First-principles data

CaScBiTe2Se2 in P2/m by revPBE (remark: doubtful) => CBM effective mass 0.47 m_0
K2NaGaAs2 in Ibam, orthorhombic, (001) biaxial strain, ε = -1% by DFT-PBEsol => CBM effective mass 0.12 m_0
Ca2H3PO6 in P-62m, +3.6% uniaxial strain along [0001] by DFT-PBEsol => CBM effective mass 0.50 m_0
Ba8Sb4OH2 in I4/mmm, tetragonal, (001) biaxial strain, ε = -1.2% by DFT-PBEsol => CBM effective mass 0.15 m_0